DFT results

With r2SCAN+rVV10, we obtain for perovskite BaZrO₃ with 1 Al_Zr and 1 Nb_Zr substitutions in 8 formula units (lowest arrangement found, stress-free, space group Pm-3m) (remark: not checked against measurements) an effective coordination number of Zr of 6, a Δr_max(Zr) from the ideal site of 0.00 Å, an average length of the bonds to aluminum of 2.007 Å, a shortest nearest-neighbour bond length at Al sites of 2.007 Å, an effective coordination number of Al of 6 and a Δr_max(Al) from the ideal site of 0.00 Å.